Relaxed structures from a DFT study of the reaction MoO2I2* → MoO2I* + I* on Mo(321) precovered with 5.4 I per nm²

They can include metastable forms and reference structures, such as a clean host or a free molecule. Learned potentials proposed many of the starting structures, and made any amorphous part.

A slab (I6Mo66), relaxed in rev-vdW-DF2 with the first 30 atoms held:
72
Lattice="9.9571 0 0 -1.9914 11.1768 0 0 0 25" pbc="T T F"
Mo 0 0 6
Mo 7.966 1.863 6
Mo 5.974 3.726 6
Mo 3.983 5.588 6
Mo 1.991 7.451 6
Mo 0 9.314 6
Mo 2.987 0.532 6.841
Mo 0.996 2.395 6.841
Mo 8.961 4.258 6.841
Mo 6.97 6.121 6.841
Mo 4.978 7.983 6.841
Mo 2.987 9.846 6.841
Mo 5.974 1.065 7.683
Mo 3.983 2.927 7.683
Mo 1.991 4.79 7.683
Mo 0 6.653 7.683
Mo 7.966 8.516 7.683
Mo 5.974 10.379 7.683
Mo 8.961 1.597 8.525
Mo 6.97 3.46 8.525
Mo 4.978 5.322 8.525
Mo 2.987 7.185 8.525
Mo 0.996 9.048 8.525
Mo -0.996 10.911 8.525
Mo 3.983 0.266 9.366
Mo 1.991 2.129 9.366
Mo 0 3.992 9.366
Mo 7.966 5.854 9.366
Mo 5.974 7.717 9.366
Mo 3.983 9.58 9.366
Mo 6.985 0.792 10.22
Mo 4.997 2.662 10.223
Mo 3.007 4.527 10.211
Mo 1.014 6.392 10.214
Mo -0.97 8.258 10.194
Mo 6.983 10.122 10.224
Mo 0.033 1.313 11.07
Mo 8.005 3.169 11.067
Mo 6.014 5.031 11.062
Mo 4.03 6.903 11.065
Mo 2.042 8.769 11.075
Mo 0.045 10.635 11.062
Mo 3.008 1.864 11.837
Mo -0.97 5.591 11.835
Mo 1.027 3.708 11.906
Mo 7.013 7.425 11.885
Mo 5.008 9.316 11.896
Mo 3.013 11.166 11.927
Mo 5.975 2.315 12.747
Mo 1.997 6.064 12.725
Mo 0.024 7.938 12.742
Mo 7.989 9.793 12.71
Mo 7.96 0.477 12.831
Mo 3.997 4.201 12.775
Mo 0.989 1.069 13.497
Mo 8.951 3.056 13.488
Mo 6.983 4.776 13.487
Mo 4.986 6.755 13.49
Mo 2.971 8.528 13.502
Mo 0.975 10.495 13.499
Mo 8.017 7.145 14.249
Mo 3.946 1.587 14.307
Mo 2.025 3.387 14.289
Mo -0.004 5.338 14.297
Mo 6.016 8.953 14.257
Mo 3.98 10.84 14.407
I 8.932 1.164 15.522
I 5.004 4.849 15.522
I 0.797 8.54 15.524
I 1.11 4.486 16.71
I 4.849 0.997 16.787
I 4.996 9.086 16.764
